DFT results

Cu$_{2}$GeO$_{4}$ (space group C2/c, No. 15) / BEEF-vdW / calculated energy of the lowest unoccupied state relative to the highest occupied state 0.135 eV
AlB$_{5}$Ga$_{2}$N$_{8}$ (space group R3m, No. 160), C$_{N}$ (site 6 of 8), 12.5% C substitution / r²SCAN+rVV10 / calculated energy of the lowest unoccupied state relative to the highest occupied state 0.000 eV
Ge7S3Se4 (space group Cm), neutral Se vacancy (site 3 of 4), 42-atom cell / DFT (PBEsol) / calculated energy of the lowest unoccupied state relative to the highest occupied state 0.000 eV
rock-salt tin selenide (space group Fm$\bar{3}$m, No. 225), Ru$_{Sn}$, sublattice concentration 1/16 / HISS / calculated energy of the lowest unoccupied state relative to the highest occupied state 0.178 eV
Ge$_{5}$Se$_{5}$SnTe (space group P3m1, No. 156), Bi$_{Sn}$, sublattice concentration 1/4 / TM / calculated energy of the lowest unoccupied state relative to the highest occupied state 0.000 eV
monoclinic wolframite scandium niobate, Na$_{Nb}$, sublattice concentration 1/4 / LC-ωPBE / calculated energy of the lowest unoccupied state relative to the highest occupied state 6.279 eV / total spin moment m$_{s}$ of the cell 4 μ_B / largest atomic spin magnetic moment 0.847 μ_B
CaS$_{4}$Sn$_{3}$ (space group Cmmm, No. 65) / HSE06 hybrid DFT / calculated energy of the lowest unoccupied state relative to the highest occupied state 0.016 eV
AsGa$_{3}$InSb$_{3}$ (space group Pmm2, No. 25), neutral Va$_{In}$, supercell of 32 atoms / r2SCAN meta-GGA / calculated energy of the lowest unoccupied state relative to the highest occupied state 0.000 eV
TlSe-type In$_{0.5}$Ga$_{0.5}$Te (space group I4/mcm, No. 140), Mg$_{Ga}$, sublattice concentration 1/8 / HSE06 hybrid DFT / calculated energy of the lowest unoccupied state relative to the highest occupied state 0.000 eV
B$_{4}$CuLi$_{6}$O$_{10}$ (space group P1, No. 1), neutral Va$_{O}$ (site 4 of 10), supercell of 42 atoms / DSH / calculated energy of the lowest unoccupied state relative to the highest occupied state 4.580 eV / total spin moment m$_{s}$ of the cell 0.000 μ_B / largest atomic spin magnetic moment 0.688 μ_B
AlFeO$_{4}$ (space group I4$_{1}$md, No. 109), neutral Fe$_{Al}$, supercell of 36 atoms / r²SCAN+rVV10 (remark: not the ground state; doubtful: the moment doesn't fit the electron count, so bands are partly filled on this k-mesh) / calculated energy of the lowest unoccupied state relative to the highest occupied state 0.000 eV
antiperovskite Ba$_{3}$OSn, S$_{Sn}$, sublattice concentration 1/7 / DFT (PBEsol) / calculated energy of the lowest unoccupied state relative to the highest occupied state 0.000 eV
CCuNS (space group P6$_{3}$mc, No. 186), Zn$_{C}$, sublattice concentration 1/8 / HISS / calculated energy of the lowest unoccupied state relative to the highest occupied state 1.948 eV / total spin moment m$_{s}$ of the cell 2 μ_B / largest atomic spin magnetic moment 1.269 μ_B
ordered Sn$_{0.125}$Si$_{0.875}$C (space group C2, No. 5), neutral C$_{i}$, supercell of 48 atoms / M06-HF / calculated energy of the lowest unoccupied state relative to the highest occupied state 5.910 eV
ZrSnS2Te2 (space group Cm), neutral Zr interstitial, 24-atom cell / r2SCAN meta-GGA / calculated energy of the lowest unoccupied state relative to the highest occupied state 0.000 eV
Al$_{3}$GaIn$_{2}$Sb$_{6}$ (space group P$\bar{4}$m2, No. 115), neutral Al$_{i}$, supercell of 24 atoms / DD-r²SCANH / calculated energy of the lowest unoccupied state relative to the highest occupied state 0.000 eV
Br$_{3}$LiPb (space group P2$_{1}$/m, No. 11), Ga$_{Pb}$, sublattice concentration 1/6 / DD-r²SCANH / calculated energy of the lowest unoccupied state relative to the highest occupied state 2.349 eV / total spin moment m$_{s}$ of the cell 1 μ_B / largest atomic spin magnetic moment 0.413 μ_B
Ba3CaRu2O9 (space group P63/mmc), neutral Ni interstitial, 30-atom cell / GAM (remark: not the ground state) / calculated energy of the lowest unoccupied state relative to the highest occupied state 0.097 eV
silica (space group P2$_{1}$2$_{1}$2$_{1}$, No. 19), Li$_{Si}$ (site 1 of 2), sublattice concentration 1/8 / DD-r²SCANH / calculated energy of the lowest unoccupied state relative to the highest occupied state 4.181 eV / total spin moment m$_{s}$ of the cell 3 μ_B / largest atomic spin magnetic moment 0.764 μ_B
AuIN$_{2}$Sr$_{4}$ (space group R$\bar{3}$m, No. 166), neutral Va$_{Au}$, supercell of 32 atoms / HSE06 hybrid DFT (remark: doubtful) / calculated energy of the lowest unoccupied state relative to the highest occupied state 0.313 eV
CdHg$_{4}$S$_{2}$Se$_{3}$ (space group Imm2, No. 44), neutral Hg$_{i}$, supercell of 30 atoms / BEEF-vdW / calculated energy of the lowest unoccupied state relative to the highest occupied state 0.000 eV
CrNaO$_{6}$Si$_{2}$ (space group C2/c, No. 15), neutral Va$_{Na}$, supercell of 40 atoms / DD-r²SCANH (remark: doubtful: the k-mesh, or the interpolation on it, may be too coarse) / calculated energy of the lowest unoccupied state relative to the highest occupied state 0.839 eV
Ge$_{9}$SiSn$_{2}$ (space group Cm, No. 8) / r2SCAN meta-GGA / calculated energy of the lowest unoccupied state relative to the highest occupied state 0.000 eV
Hg$_{3}$SeTe$_{2}$ (space group Imm2, No. 44) / DFT (PBEsol) / calculated energy of the lowest unoccupied state relative to the highest occupied state 0.000 eV
AlSbTe$_{3}$ (space group P$\bar{1}$, No. 2) / SCAN / calculated energy of the lowest unoccupied state relative to the highest occupied state 0.000 eV
Mo$_{3}$S$_{2}$Se$_{6}$W (space group Pmm2, No. 25), Fe$_{Mo}$ (site 2 of 3), sublattice concentration 1/6 / HSE06 hybrid DFT (remark: doubtful: the k-points may have missed a band edge, or a crossing of bands) / calculated energy of the lowest unoccupied state relative to the highest occupied state 0.099 eV
LiNbO3-type zinc metatitanate, Zr$_{Zn}$, sublattice concentration 1/8 / DFT (PBEsol) / calculated energy of the lowest unoccupied state relative to the highest occupied state 0.000 eV
Ag$_{2}$CdSe$_{4}$Sn (space group Pm, No. 6), Al$_{Cd}$, sublattice concentration 1/4 / DFT-LDA / calculated energy of the lowest unoccupied state relative to the highest occupied state 0.000 eV
As$_{8}$Sc$_{3}$Y$_{5}$ (space group R$\bar{3}$m, No. 166), neutral Va$_{Y}$ (site 2 of 3), supercell of 32 atoms / AM05 / calculated energy of the lowest unoccupied state relative to the highest occupied state 0.000 eV
mercury(II) cyanamide (space group P2$_{1}$/c, No. 14), As$_{C}$, sublattice concentration 1/8 / DD-r²SCANH / calculated energy of the lowest unoccupied state relative to the highest occupied state 1.960 eV / total spin moment m$_{s}$ of the cell 1 μ_B / largest atomic spin magnetic moment 0.410 μ_B
WMo3S4Se4 (space group P-6m2), neutral Se-on-Mo antisite (next to 6 S), 36-atom cell / rev-vdW-DF2 / calculated energy of the lowest unoccupied state relative to the highest occupied state 0.000 eV
GeSi$_{5}$ (space group P$\bar{6}$m2, No. 187), neutral Va$_{Si}$ (site 2 of 5), supercell of 48 atoms / DFT (PBEsol) / calculated energy of the lowest unoccupied state relative to the highest occupied state 0.000 eV